1. MgRb$_2$SnTe$_4$ in I$\bar{4}$2m: r²SCAN+rVV10 Rb 4p PDOS per atom integrated over occupied states 6.0, occupied Rb 4p band center relative to the valence band maximum -10.84 eV, Sn 5s PDOS per atom integrated over occupied states 1.4, occupied Sn 5s band center relative to the valence band maximum -7.36 eV, Sn 5p PDOS per atom integrated over occupied states 2.3, Te 5s PDOS per atom integrated over occupied states 1.8